Computed values

According to r²SCAN, Ca2Sb2O7 (calcium pyroantimonate) (C2/m) has a computed minimum direct band gap of 3.340 eV.
According to DD-r2SCANH, Sr2HfSnO6 (C2/m) (on the lattice of Sr2TiSnO6) has a computed minimum direct band gap of 7.966 eV.
According to GGA-PBEsol, ordered Cd0.25Hg0.25Zn0.5Te (P3m1) has a computed minimum direct band gap of 0.275 eV.
According to HSE06, BaMg2Sb2 (Fddd) has a computed minimum direct band gap of 0.981 eV.
According to r2SCAN0, monoclinic indium germanate (+0.5% biaxial strain in the (001) plane) has a computed minimum direct band gap of 4.964 eV. In experiments on unstrained In2Ge2O7 (C2/m), the band gap is 4.43 eV.
According to HSE06, Mg3HgTe4 (P-43m) (+3% uniaxial strain along [001], other dimensions held) has a computed minimum direct band gap of 1.848 eV, a strain energy of 4.626 meV atom⁻¹ and a stress along the uniaxial loading direction (positive for tension) of 1.435 GPa.
At the HSE06 level, RbCaH2F (P4/mmm) (-0.8% uniaxial strain along [100]) shows a computed minimum direct band gap of 4.238 eV.
At the HSE06+D3(BJ) level, ZnBiBr (Cmcm) shows a computed minimum direct band gap of 0.483 eV, a mh* (harmonic average over directions) of 0.135 m0, a Voigt–Reuss–Hill shear modulus of 12.48 GPa, a polycrystalline Young's modulus (Hill) of 32.18 GPa and a Poisson's ratio (Hill) of 0.289.
According to vdW-DF-cx, Cd2SiO4 (cadmium orthosilicate) (P-3m1) has a computed minimum direct band gap of 1.271 eV.
At the MN12-SX level, Ru2Ge3 (P-4c2) (at 3 GPa) shows a computed minimum direct band gap of 1.220 eV. In the lab, Ru2Ge3 (tetragonal high-temperature phase, P-4c2) at ambient pressure shows a band gap of 0.34 eV (high-temperature phase, gap derived from resistivity, resistivity vs temperature).
According to GGA-PBEsol, Li3BrICl (Cc) (+1.5% biaxial strain in the (100) plane) has a computed minimum direct band gap of 4.322 eV.
According to AK13, Ba2ZnTe2F2 (P-4m2) has a computed minimum direct band gap of 2.575 eV.
At the GGA-PBEsol level, Cd2Al2O5 (R3m) shows a computed minimum direct band gap of 0.542 eV.
At the GGA-PBEsol level, LiCd2AlSe4 (I-4) (at 4 GPa) shows a computed minimum direct band gap of 1.869 eV.
At the HSE06 level, LaAuSe2 (C2/m) (-3% biaxial strain in the (001) plane, other dimensions held) shows a computed minimum direct band gap of 1.914 eV.
At the HSE06 level, zinc-blende beryllium selenide (F-43m) (+3.38% shear strain between [001] and [110]) shows a computed minimum direct band gap of 5.131 eV. When unstrained BeSe (zincblende, F-43m) is measured, the smallest direct gap is 5.5 eV (direct gap at zone centre).
At the DD-PBE0 level, YAsSe4 (P-1) (at 0.5 GPa) shows a computed minimum direct band gap of 1.370 eV.
At the BLYP level, CaSnO3 (calcium tin oxide) (Cmcm) shows a computed minimum direct band gap of 2.704 eV.
At the evGW@r2SCAN level, PbTi2O5 (Pmmn) shows a computed minimum direct band gap of 5.458 eV.
According to HSE06, Na3HF2 (Immm) (+0.8% uniaxial strain along [001]) has a computed minimum direct band gap of 6.863 eV.
According to HSE06, CdHfO3 (cadmium hafnate) (R-3) (on the lattice of CaHfO3) has a computed minimum direct band gap of 4.577 eV.
According to WC, Ca2TaNO3 (Cmcm) (on the lattice of Sr2TaNO3) has a computed minimum direct band gap of 0.872 eV.
According to DD-r2SCANH, ScOBr (scandium oxybromide) (Imma) has a computed minimum direct band gap of 6.227 eV.
According to r2SCAN0, RbTaF6 (Fm-3m) has a computed minimum direct band gap of 9.929 eV.